First-principles data

| Formula | Method | Remark | Result |
|---|---|---|---|
| a single Al adatom on Al(111) with W in a quarter of its top layer | transition-state theory on r²SCAN+rVV10 | not checked against measurements; the added element's arrangement is assumed; the prefactor is assumed, and may be tenfold off; only a scale, as the barrier is under 3 kT | rate per path of exchange with a surface atom (400 °C) 3.6e+11 s⁻¹ |
| Os adatom on Cu(110) | transition-state theory on PBEsol | the same calculation in r2SCAN+rVV10 missed its lab check on barriers; the adatom is metastable, as it's lower once it enters or rearranges the surface; the prefactor is assumed, and may be tenfold off | rate per path of exchange with a surface atom (25 °C) 4.7e+08 s⁻¹; rate per path of exchange with a surface atom (100 °C) 3.9e+09 s⁻¹; rate per path of exchange with a surface atom (250 °C) 4.9e+10 s⁻¹; rate per path of exchange with a surface atom (400 °C) 2.1e+11 s⁻¹ |